crystal; case; theory; d_TS(H–Mo) of the bond formed in the reaction [Å]; d_TS(O–Ge) of the bond formed in the reaction [Å]; Ge–H separation at the saddle point for the bond that breaks [Å]; lower limit on the imaginary-mode wavenumber at the TS [cm⁻¹]
Ge(100)-(2×1):H with one H per dimer atom; reaction Ge-H* + MoOCl4 → Ge-(MoOCl4·H)*, 1.28 nm² surface unit cell; r2SCAN+rVV10; 1.76; 2.22; 1.78; 139